DFT results

Formula & Symmetry & Theory & Calculated smallest valence-to-conduction band gap at the same k-point [eV] \\
\hline
SnCs₂ClBr₅ & I4mm & DFT (PBEsol) & 1.357 \\